{"formula": "Mg3Sn2ZnO6", "sg": "P4mm", "case": "at 4.5 GPa", "xc": "rev-vdW-DF2", "hole conductivity effective mass (directional harmonic mean) [m₀]": 1.528}
{"formula": "CrSO6", "sg": "P4/mmm", "xc": "r²SCAN", "formation energy [eV/atom]": -0.61}